Simulation summary

At the r2SCAN+U level, the (110) surface of BaNiF4 (Cmc21) (F termination above Ni, from the bulk band edges) shows an ionization energy of 7.11 eV.